Simulation summary

r2SCAN predicts that an O atom (neighbours Zn at 1.88 Å (which has 4 O), Zn at 2.02 Å (3 O), Zn at 2.05 Å (4 O), In at 2.24 Å (5 O); 2.55 Å from the defect) at interstitial H (charge 0; as H on metal; nearest metals Zn at 1.6 Å, Zn at 2.1 Å, Zn at 2.8 Å, Zn at 3.2 Å and In at 3.3 Å) in amorphous In-Ga-Zn oxide (In:Ga:Zn = 1:1:2) (remark: a learned potential made the glass; the structure isn't a minimum in HSE06; this form is never the stable one in HSE06) has a s-orbital spin population in the atom's PAW sphere of 0.005 electrons and a l = 1 projected spin population in the atom's PAW augmentation sphere of 0.125 electrons.
ωB97X-D3(BJ) predicts that gaseous SnCl2(NH3) (name: amminedichlorotin) has a ZPVE of 1.100 eV, a minimum harmonic frequency ω_min of 20 cm-1 and a highest harmonic frequency ω_max of 3625 cm-1.
RPBE//rev-vdW-DF2 predicts that the (211) facet of Al3Sc [#221] (outer planes as cut: Al2/AlSc/Al2/AlSc at depths of 0.0/0.8/1.7/2.5 Å) (remark: not checked against measurements) has an electron work function of 4.06 eV.
PBE0-D3(BJ)//ωB97X-D3(BJ) predicts that the polar dissociation of an isolated MoF5(NCO) molecule to MoF5⁺ and NCO⁻ by electron impact (remark: not checked against measurements) has a thermodynamic threshold energy at 0 K of 9.11 eV.
PBEsol on r2SCAN geometries predicts that an extra Y atom in hydrogenated amorphous silicon carbonitride (SiCN:H) with 39% H (Fermi level at mid-gap) (remark: not checked against measurements; the glass is a bond-switching model) has a most stable charge state of 1 e.
rev-vdW-DF2 gives an ordered monolayer of the carboxylic acid C13H23F3O2 (R-COOH → RCOO* + H*, R = 12,12,12-trifluorododecyl, H* on a surface anion) on clean alpha-Al2O3 (0001) (Γ = 2.56 molecules nm⁻², 1/cell) a count of tail torsion angles in the gauche state of 0 per cell, a number of adsorbate–surface bonds averaged over the molecules of 2 per molecule and a mean bond length between adsorbate O and surface Al of 1.89 Å.
ωB97M-V//ωB97X-D3(BJ) gives the gas-phase dissociation Ge(CH2SiMe3)Cl3⁻ → GeCl3⁻ + CH2SiMe3 (remark: not checked against measurements) a dissociation energy D_0 of 0.86 eV.
r2SCAN+rVV10 gives B2H6 adsorbed on bare bixbyite In2O3(111) (coverage 0.56 per nm², intact) (remark: at best metastable, as a reacted form is lower in r2SCAN+rVV10) an E_def(surface) of 0.02 eV, an adsorbate deformation energy of 0.03 eV, an adsorbate-surface interaction energy relative to the deformed fragments of -0.66 eV and a dispersion component of the adsorption energy from the nonlocal correlation functional of -0.23 eV.